Simulation summary

clean Ru(0001) compared with amorphous SiO2 with an OH density of 4.1 nm⁻², initial uptake of bis(2,4-dimethylpentadienyl)ruthenium with no inhibitor, gas-phase precursor at a pressure of 10 Pa; transition-state theory on r2SCAN+rVV10 (no better than guessing on published processes) (remark: this method missed its lab check on sticking probabilities; first steps on ideal surfaces, not a film's selectivity; one patch of a glass that a learned potential made; the slab has a lower form; this approach missed its lab check on selectivity; uptake on Ru(0001) may be too high; uptake on SiO2 is rough); log10 of the uptake rate ratio of Ru(0001) to SiO2 at 150 °C 9.6; log10 of the uptake rate ratio of Ru(0001) to SiO2 at 250 °C 7.8; log10 of the uptake rate ratio of Ru(0001) to SiO2 at 350 °C 7.3